{"compound": "Bi2SiO5", "space_group": "Cmc21", "method": "DFT-r2SCAN", "E_f [eV atom⁻¹]": -2.0}
{"compound": "Ba3GeO", "space_group": "#140", "system": "(100) surface plane, Ba-terminated, with BaGeO beneath", "method": "r²SCAN+rVV10", "remark": "The ionisation energy lies outside the usual range, so it may be wrong", "outward displacement of the outermost Ba atoms relative to the slab centre [Å]": -0.15}
{"compound": "La2Si2O7", "space_group": "P1", "system": "C on O's site, site 1a at 0.56 0.63 0.11, in the growth that favours it most", "method": "r²SCAN with HSE06 band edges", "ΔEf(q = +4) with the Fermi energy at the VBM [eV]": -4.79, "ΔEf(q = +3) with the Fermi energy at the VBM [eV]": -3.06, "ΔEf(q = +2) with the Fermi energy at the VBM [eV]": -2.31, "ΔEf(q = +1) with the Fermi energy at the VBM [eV]": 0.35, "ΔEf(q = -1) with the Fermi energy at the VBM [eV]": 6.79, "ΔEf(q = -2) with the Fermi energy at the VBM [eV]": 10.64}
{"compound": "ordered Sr0.25Ca0.75Te", "space_group": "#65", "system": "(201) surface plane, SrCa3Te4-terminated, with SrCa3Te4 beneath", "method": "r²SCAN+rVV10", "average surface stress (fxx + fyy)/2 (positive in tension) [N/m]": 0.7}
{"compound": "Pb0.867Hg0.133Te", "space_group": "#225", "system": "randomly mixed alloy", "method": "r²SCAN+rVV10", "E_mix [meV atom⁻¹]": 15.2, "enthalpic interaction parameter [eV per shared site]": 0.264, "density [g/cm^3]": 8.22, "relative volume deviation from Vegard's law [%]": 1.5}
{"compound": "Sm2SCl4", "space_group": "#15", "system": "(311) surface plane, terminated by a half layer of Cl, with a half layer of Cl and SCl beneath, from the bulk band edges", "method": "DFT-HSE06", "remark": "4f levels left out", "E_vac − E_VBM [eV]": 7.7}
{"compound": "MgCo2Si", "space_group": "#123", "system": "(100) surface plane, terminated by a half layer of Co, with MgSi beneath", "method": "DFT-r2SCAN", "work function [eV]": 4.2}
{"compound": "iron(III) iodate", "space_group": "#173", "system": "(11-20) surface plane, terminated by a half layer of Fe, with O beneath", "method": "DFT-r2SCAN", "γ_surf [J/m²]": 0.6}